{"formula": "CsNaAsH", "sg": "P3m1", "xc": "HSE06", "theoretical minimum direct band gap [eV]": 1.777}
{"formula": "K2Na2OSe", "sg": "P4mm", "case": "+1.6% biaxial strain parallel to (100), zero out-of-plane strain", "xc": "PBEsol", "theoretical minimum direct band gap [eV]": 1.650}
{"formula": "Mg2CdZnO4", "sg": "P-4m2", "case": "+1% uniaxial deformation along [001]", "xc": "r2SCAN+D3(BJ)-ATM", "theoretical minimum direct band gap [eV]": 1.832}
{"formula": "RbCa2Cl5", "sg": "Immm", "case": "+1.2% [010]/[100] shear strain", "xc": "HSE06", "theoretical minimum direct band gap [eV]": 6.149, "elastic strain energy [meV atom⁻¹]": 0.086, "shear stress [GPa]": 0.083}